Calculated properties

Formula  Space group  System  Theory  Remark  Result
Mo-Ru compound MoRu  P6̄m2  W-for-Mo substitution, on 1 of 18 sublattice sites  PBEsol  -  near-Fermi-level density of states (DOS, window half-width ≈ 0.4 eV) 0.935 states/eV per atom
vanadium tungsten nitride (VWN₂)  Imm2  (100) surface, thickness t = 4.2 Å  PBE  -  surface energy per unit area 2.75 J m⁻²
hafnium titanium cobalt antimonide (HfTiCo₂Sb₂)  R3m  neutral Hf on the Sb site (4-fold site), 24-atom supercell, referenced to the pure elements  r2SCAN  doubtful: it includes the strain energy of another functional's geometry  formation enthalpy 3.19 eV
In₂Al₃As₂P₃  Cm  -  r2SCAN  doubtful: it includes the strain energy of another functional's geometry  E_f -0.56 eV atom⁻¹
L10 CoNi  P4/mmm  (110) surface, 10.3 Å film  PBEsol  -  mean NN distance 2.388 Å; separation of the film's two opposite outermost atomic planes 8.508 Å; min. internuclear distance 2.365 Å
cadmium manganese sulfide (Cd₂MnS₃)  Imm2  -  PBE+U  -  magnetic moment 0.83 μ_B/atom
BiTaN2S  P-6m2  -  r2SCAN  -  near-Fermi-level density of states (DOS, window half-width ≈ 0.4 eV) 0.123 states/eV per atom
gallium aluminum arsenide (GaAl₄As₅)  I4̄  (100) surface, thickness t = 13.5 Å  r2SCAN  -  CBM depth below vacuum 4.38 eV